Simulation summary

| crystal | space group | system | functional | result |
|---|---|---|---|---|
| Zn2SnO4 | P4122 | interstitial O | HSE06 | ZPL position for electron capture by a center of charge +1 2.39 eV; structural relaxation energy after a defect of charge +1 captures an electron 1.48 eV; mean energy of the phonons coupled to electron capture by a center of charge +1 90 meV; Huang–Rhys factor S (lower bound, electron capture, q = +1) 16.4; classical energy barrier to non-radiative electron capture by the defect in charge state +1 0.14 eV; peak photon energy emitted if electron capture by the +1 charge state is radiative 0.91 eV |
| BaCu2GeSe4 | P3121, trigonal | antimony substituting for germanium | r²SCAN+rVV10 with HSE06 band edges | no-phonon line energy for hole trapping by the defect in charge state 0 0.87 eV; Franck–Condon relaxation energy on hole trapping by the 0 charge state 0.20 eV; ⟨ħω⟩ (h⁺ capture, initial q = 0) 19 meV; lower limit on the Huang–Rhys factor for hole capture by a center of charge 0 10.4; classical activation energy for non-radiative capture of a hole by the defect with charge 0 0.57 eV; photoluminescence peak energy for radiative recombination of a valence-band hole with the defect in charge state 0 0.67 eV |